DFT results

## AlGa2InSe6 [C2/c]
HSE06 results
calculated smallest direct gap: 1.069 eV

## Cu2LuSi2 (100) [I4/mmm], t_film = 5.8 Å
r2SCAN+SOC results
surface energy: 1.8 J/m2

## RbKAuP [Amm2], neutral Au vacancy, 32-atom cell
TASK results
net spin moment of the cell: 0.963 μB
largest spin moment on one atom: 0.138 μB

## La4Y2O9 [Cm], neutral O vacancy (site 9 of 9), 30-atom cell, from the pure elements
r2SCAN+D3(BJ)-ATM results
defect formation energy: 6.7 eV

## B3N2As [P3m1], neutral As vacancy (site 1 of 2), 48 atoms per supercell, pure elements as reference
PET-OMat-S (machine-learned potential) results
defect formation energy: -1.7 eV

## SrMnSb2 [P4/nmm], (100) surface, 8.7 Å film
r²SCAN results
remark: not the ground state; doubtful
work function: 3.5 eV

## Ga2In3P4Sb (11-20) [R3m], t_film = 6.2 Å
vdW-DF3-opt2 results
electron affinity: 4.8 eV

## MoZr2Ge2 (100) [P4/mbm], t_film = 13.6 Å
HISS+SOC results
remark: doubtful: it includes the strain energy of another functional's geometry
surface energy: 2.6 J/m2

## InPd2Y2 (100) [P4/mbm], t_film = 15.3 Å
PBEsol results
calculated band gap: 0.0 eV

## Al4Ni2TaTi [Pmm2]
optB86b-vdW results
energy of formation: -0.3 eV/atom

## GaPt2La (10-10) [P63/mmc], t_film = 15.2 Å
r2SCAN+SOC results
remark: doubtful: it includes the strain energy of another functional's geometry
surface energy: 1.7 J/m2

## Mg4In3 [P63/m]
r2SCAN+SOC results
density of states within about 0.4 eV of the Fermi level: 0.377 states/eV per atom

## Al3Cu8Ru [P3m1]
PBEsol results
density of states within about 0.4 eV of the Fermi level: 0.386 states/eV per atom

## Al4Ni2CoTi [P4/mmm], Mg-on-Ti substitution, 1 of 4 replaced
optB88-vdW results
density of states within about 0.4 eV of the Fermi level: 0.540 states/eV per atom

## MoSTe [P3m1], I substituting for S (site 1 of 3), 1 in 12
PBEsol+DMFT results
largest lasting moment of a d shell in the paramagnet: 0.191 μB
largest instantaneous moment of a d shell: 1.775 μB

## Cs2SbOF5 (100) [I4mm], t_film = 9.5 Å
HISS results
ionization energy: 7.9 eV

## Sr3SiCl2 [Immm]
PBEsol results
energy of formation: -1.5 eV/atom

## KN3 (potassium azide) [R-3m], (11-20) surface, t_film = 8.3 Å
r²SCAN results
ionization energy: 5.0 eV

## Ga3ZnCa, (100) slab, roughly 8 Å in thickness, outermost Ca sites occupied by Sr
LDA results
work function: 3.7 eV

## PdTa5 [P-1]
LDA results
calculated band gap: 0.0 eV

## Ag2SiAs2 [I-42d], (110) surface, 7.2 Å film
r2SCAN+D3(BJ)-ATM results
ionization energy: 5.1 eV

## GaAlNP [Pmn21], neutral N interstitial, 32-atom cell
r²SCAN results
remark: doubtful
net spin moment of the cell: 1 μB
largest spin moment on one atom: 0.281 μB

## Ni2PdPt3Fe6 [P4/mmm], Co-on-Fe substitution (site 1 of 3), with 16.7% cobalt
PBEsol results
lattice constant a: 2.630 Å
lattice constant c: 21.69 Å
mean distance from the doped site to its 12 nearest neighbours: 2.570 Å
change in volume per atom: -0.516 %

## Mg3Hg2STe3Se [Pm]
r²SCAN results
mean distance from Se to its 4 nearest neighbours: 2.624 Å
mean distance from Te to its 4 nearest neighbours: 2.792 Å

## Ti2NbC3 (11-20) [P-3m1], t_film = 9.2 Å
HSEsol results
remark: doubtful: it includes the strain energy of another functional's geometry
surface energy: 4.1 J/m2

## In4Ni3 (110) [C2/m], t_film = 11.6 Å
WC results
remark: doubtful: it includes the strain energy of another functional's geometry
surface energy: 1.3 J/m2

## Co3N [P6322], Ge substituting for Co, 1 in 18
PBEsol+DMFT results
largest lasting moment of a d shell in the paramagnet: 0.703 μB
largest instantaneous moment of a d shell: 1.603 μB

## GaMnMoC (11-20) [P-3m1], t_film = 4.4 Å
r²SCAN results
calculated band gap: 0.0 eV

## H2NiSeO5 [C2/c]
PBEsol results
largest spin moment on one atom: 1.571 μB
median energy of the optical transitions: 6.682 eV

## In4Y3 [R-3], neutral Y vacancy, 28-atom supercell, Y-rich conditions
HSE06 results
remark: doubtful: it includes the strain energy of another functional's geometry
defect formation energy: 1.3 eV

## PtCo2Ir (100) [P4/nmm], t_film = 7.4 Å
HSE06 results
calculated band gap: 0.0 eV

## Sn3Se4 [C2/m]
PBEsol results
bulk modulus: 43 GPa